Simulation summary

KGdS4 in P4/nbm, No. 125
functional: HSE06
calculated Eg^dir: 2.61 eV

Tm6CoBi2 in P-62m, No. 189
functional: r²SCAN
theoretical density: 10.42 g/cc
energy relative to the most stable decomposition products: 12 meV/atom
DOS at EF: 0.47 per eV per atom